Computed values

α-MoSi2 in I4/mmm, B on Si's site; GGA-PBEsol (remark: not checked against measurements); Ω_rel: -5.7 Å³; rate of change of formation energy with (001) in-plane biaxial tensile strain: 170 meV/%; slope of defect formation energy vs. axial tensile strain, uniaxial stress in the [100] direction: 63 meV/%
theta-Al2O3, Mg(Al) center, most favourable atomic arrangement for each defect charge; DD-r2SCAN (remark: the supercell may bias an open shell's anisotropy; not checked against measurements); minimum eigenvalue of the elastic dipole tensor P(q = +1), electron chemical potential at the VBM (positive for a defect that expands the host): 5.6 eV; intermediate principal component of the defect elastic dipole in charge state +1, Fermi energy at the valence-band maximum, positive for a defect that expands the host: 11.9 eV; highest elastic dipole principal value for the defect with charge +1, Fermi level at the top of the valence band (expansion positive): 14.1 eV
additional H atom in a-Ti37Al27C36, in one cell, at the highest saddle of the easiest endless path, with nearby atoms Al 1.69, Ti 1.86, Al 2.01 Å away; r²SCAN (remark: a learned potential made the glass); imaginary vibrational frequency of H in the fixed host (lowest of three modes): 330 cm⁻¹; vibrational wavenumber of H in the frozen host (intermediate of three modes): 928 1/cm; highest of the three local vibrational mode (LVM) frequencies of H in the frozen host: 1677 1/cm
aqueous [Zn(HPO4)(H2O)5] complex, octahedral, singlet, ligand bound by 1 phosphoryl O, protonated at phosphoryl O; ligand, in any protonation state: phosphate; ωB97M-V/SMD//B3LYP-D4 with no outer waters; IAO partial charge of Zn: 1.56 e; sum of IAO partial charges over the atoms of the HPO4 ligand: -1.69 e; average intrinsic atomic orbital (IAO) charge per coordinated water molecule: 0.02 e; max q_IAO(H): 0.432 e